Computed values

With HSE06, we obtain for the (100) surface of VBiO3 in Pnma (5.6 Å film) a theoretical energy gap of 1.06 eV.
Calculations on Sr₄CaCdN₂Bi₂ in P4/mmm with HSE06 yield a theoretical energy gap of 0.15 eV.